Task: estimate the mBEEF result for a sheet of InSnSe3 [P-31m] (2 layers).
Answer: CBM depth below vacuum 5.04 eV

Task: estimate the DFT (LDA) result for tetragonal KAg2VO4 [I-42m] (remark: doubtful: it includes the strain energy of another functional's geometry).
Answer: formation energy per atom -1.65 eV per atom

Q: What does TASK give for Rh substituting for Co (site 2 of 2) in LaYCo4 [Pmmm] (1 in 16)?
A: The DOS near EF (about ±0.4 eV) is 0.644 states/eV per atom, the spin polarization near the Fermi level is -35.41 %, the total spin moment per cell is 18.38 μB and the max. atomic spin moment ms is 1.634 μB.

Q: What does DFT-PBEsol give for orthorhombic CsRbMg4Hg4As6 [Fmmm]?
A: The formation energy per atom is -0.37 eV per atom.

Q: What does hybrid DFT (HSE06) give for hexagonal YScPd [P-62m]?
A: The DOS near EF (about ±0.2 eV) is 0.894 states/eV per atom.

Q: What does hybrid DFT (HSE06) give for tetragonal ordered PbS0.2Se0.8 [I4/m]?
A: The theoretical band-gap energy is 0.82 eV.

Q: What does DFT-PBEsol give for a Cd atom occupying a Sn lattice site (Cd_Sn) (site 5 of 5) in monoclinic Y2Rh3Sn5 [P21] (1-in-20 replacement)?
A: The ΔE_sub is 1.15 eV.

Task: estimate the r²SCAN+D3(BJ) result for a nanosheet of orthorhombic YTeBr [Pmmn] (number of layers: 1).
Answer: ionization potential 5.76 eV